Simulation summary

reduced-density amorphous InGaZnO4 (ρ = 4.75 g cm⁻³), O atom (bonded to 1 Ga and 2 Zn; 2.89 Å from the defect) at an O vacancy holding one H (charge -1; as H on metal; the missing O was bonded to 2 In and 1 Ga; nearest metals Ga at 1.7 Å, In at 1.9 Å, Ga at 3.3 Å, Zn at 3.6 Å and In at 3.7 Å) by r2SCAN (remark: such values missed their lab check; a learned potential made the glass; it may ionize in a larger cell; metals trap two of the electrons, and in HSE06 such forms are almost never as stable as charge +1) => ¹⁷O quadrupolar coupling constant C_Q 4.96 MHz, quadrupolar asymmetry 0.42